DFT results

| crystal | case | method | remark | result |
|---|---|---|---|---|
| a-Si₃N₄ surface bearing 4.3 NH₂ groups and 4.3 NH groups per nm² | reaction Ru(tmm)(CO)3 → Ru(tmm)(CO)2* + CO (Ru(tmm)(CO)3 = tricarbonyl(trimethylenemethane)ruthenium) at a full inhibitor layer of butylamine (bound by BuNH2 → C4H11N*; 1.7 per nm²), less one molecule per cell,, 1.16 nm² cell, gas at 10 Pa | transition-state theory on r2SCAN+rVV10 | not checked against measurements; a lower path may exist; an unconfirmed saddle; its edge-sharing tetrahedra may be unusually reactive; one patch of a glass that a learned potential made; other bonds change too; the slab has a lower form; the top may be a constrained point on the way into the layer; with estimated vibrations | Arrhenius activation energy at 250 °C, relative to the adsorbed state 1.57 eV; log10 of the frequency factor for reaction of the adsorbed molecule in s⁻¹ at 250 °C 13.3; log10 of the rate constant from the adsorbed state in s⁻¹ at 250 °C -1.8; log10 of the reverse rate constant in s⁻¹ at 250 °C 4.7; log10 of the reactive sticking coefficient at 250 °C -13.3 |
| dried amorphous SiO2, with strained, exposed Si and 1.4 free OH per nm² | reaction B2H6 → B2H5* + H* (in which further bonds part too, opening one of the surface's Si-O bonds), 1.45 nm² cell, gas at 10 Pa | transition-state theory on ωB97M-V//r2SCAN+rVV10 | r2SCAN+rVV10 missed its lab check on sticking probabilities; one patch of a glass that a learned potential made; the slab has a lower form | Arrhenius activation energy at 250 °C, relative to the adsorbed state 0.69 eV; log10 of the rate constant from the adsorbed state in s⁻¹ at 250 °C 4.5; lg(r_f / s⁻¹) per site, reverse reaction excluded, T = 250 °C -2.3 |